Simulation summary

* Hf2S3Se (Pm), sheet, 1 layer: optB88-vdW hole mass (harmonic mean over directions) 0.238 m_e
* Ta2Ga2O2BrCl7 (P1): rev-vdW-DF2 hole mass (harmonic mean over directions) 0.776 m_e, energy of mixing from TaGaOCl4 and TaGaOBr4 in the C2 structure 0.736 meV/atom
* Li2CdSiTeSe3 (Cm): r²SCAN hole mass (harmonic mean over directions) 1.012 m_e, shear modulus (Hill average) 15.76 GPa, Young's modulus (Hill average) 41.25 GPa, energy of mixing from Li2CdSiSe4 and Li2CdSiTe4 in the I-42m structure 7.772 meV/atom, Poisson's ratio (Hill average) 0.309, longitudinal speed of sound in a polycrystal 3.667 km/s
* Pb7S5Se2 (P-1, No. 2): r²SCAN (remark: doubtful) hole mass (harmonic mean over directions) 0.148 m_e
* Ba3SrSeTe3 (Amm2, No. 38): HSEsol hole mass (harmonic mean over directions) 0.400 m_e
* LaLuS3 (Pnma, No. 62): PBEsol hole mass (harmonic mean over directions) 0.466 m_e
* K2AgBr5 (I4mm, No. 107): PBEsol (remark: doubtful: the gap is so narrow that the bands may be inverted) hole mass (harmonic mean over directions) 0.220 m_e
* CsScCdBr6 (P312, No. 149): PBEsol (remark: doubtful) hole mass (harmonic mean over directions) 3.314 m_e
* In5GaAl2As8 (Amm2): HSE06 hole mass (harmonic mean over directions) 0.132 m_e, energy of mixing from In3AlAs4 and Ga3AlAs4 in the I-42m structure 10.86 meV/atom
* Co2Se2BrCl (P-1, No. 2): SCAN+rVV10 (remark: doubtful) hole mass (harmonic mean over directions) 1.941 m_e
* In2Bi2SSeTe4 (Cm, No. 8): OFR2 hole mass (harmonic mean over directions) 0.541 m_e
* BaSrUNiO6 (F-43m, No. 216): HISS (remark: doubtful) hole mass (harmonic mean over directions) 1.119 m_e, highest zone-centre vibration of the computed cell 825.2 cm⁻¹
* Sc8Te7Se5 (P1, No. 1): r²SCAN hole mass (harmonic mean over directions) 0.292 m_e, energy of mixing from Sc2Te3 and Sc2Se3 in the Fddd structure 23.60 meV/atom
* CsTlO2 (C2/m, No. 12): rMS-RPBEl (remark: doubtful) hole mass (harmonic mean over directions) 1.223 m_e
* Na2CuCaYS4 (P-42m, No. 111): r²SCAN (remark: doubtful) hole mass (harmonic mean over directions) 1.973 m_e
* Sn3Cl8 (P21/c, No. 14): r²SCAN hole mass (harmonic mean over directions) 1.255 m_e
* Sn2PtS6 (C2/m), sheet, 2 layers: LDA hole mass (harmonic mean over directions) 0.498 m_e
* ScIn3AlN5 (Imm2): LDA hole mass (harmonic mean over directions) 0.696 m_e
* SrSbO3 (C2/m): LAK (remark: doubtful) hole mass (harmonic mean over directions) 0.862 m_e
* CaYPS (R3m, No. 160): HSE06 hole mass (harmonic mean over directions) 0.448 m_e, shear modulus (Hill average) 49.40 GPa, Young's modulus (Hill average) 119.9 GPa, elastic constant C11 137.5 GPa, elastic constant C12 35.87 GPa, elastic constant C13 39.96 GPa
* GaF3 (R-3m, No. 166): LDA (remark: doubtful) hole mass (harmonic mean over directions) 2.379 m_e
* La3YO6 (Cm, No. 8): PBEsol (remark: doubtful) hole mass (harmonic mean over directions) 2.229 m_e
* Mo5S6Se4 (Cm, No. 8): r2SCAN+D3(BJ)-ATM hole mass (harmonic mean over directions) 0.805 m_e
* Tl2SeI4 (I4/mmm, No. 139): TASK hole mass (harmonic mean over directions) 1.315 m_e